Computed values

polar orthorhombic (Pca21) Hf0.5Zr0.5O2 with Ca on 6.25% of the cation sites and compensating vacancies on 3.12% of the O sites, (111) film at 0% biaxial strain, one quasi-random Hf15Zr15Ca2O62 cell, single domain, axis 1 the long one and 3 along the polarization as counted from fluorite / PBEsol (remark: not checked against measurements) / stiffness coefficient C11: 344 GPa / stiffness coefficient C22: 358 GPa / stiffness coefficient C33: 363 GPa / stiffness coefficient C23: 125 GPa / stiffness coefficient C13: 116 GPa / stiffness coefficient C12: 142 GPa
Pca2₁ HfO2 with 6.25% Yb on cation sites, compensated by vacancies on 1.56% of O sites, stress-free, one quasi-random Hf30Yb2O63 cell, single domain, axis 1 the long one and 3 along the polarization as counted from fluorite / r2SCAN (remark: not checked against measurements) / stiffness coefficient C11: 371 GPa / stiffness coefficient C22: 399 GPa / stiffness coefficient C33: 399 GPa / stiffness coefficient C23: 130 GPa / stiffness coefficient C13: 111 GPa / stiffness coefficient C12: 145 GPa
ZrO2:Al (Pca2₁, Al on 6.25% of cation sites, 1.56% of O sites vacant for charge balance), dopants filling adjacent (010) cation planes in turn, stress-free, Zr30Al2O63 cell, single domain, axis 1 the long one and 3 along the polarization as counted from fluorite / HSE06 (remark: not checked against measurements) / stiffness coefficient C11: 278 GPa / stiffness coefficient C22: 390 GPa / stiffness coefficient C33: 391 GPa / stiffness coefficient C23: 129 GPa / stiffness coefficient C13: 79 GPa / stiffness coefficient C12: 114 GPa
w-ZnO:Ca with Ca at 8.33% of cation sites, (0001) film at 0% biaxial strain, one quasi-random Zn44Ca4O48 cell, single domain / r2SCAN+rVV10 (remark: not checked against measurements) / stiffness coefficient C11: 198 GPa / stiffness coefficient C12: 129 GPa / stiffness coefficient C13: 115 GPa / stiffness coefficient C33: 185 GPa / stiffness coefficient C44: 35 GPa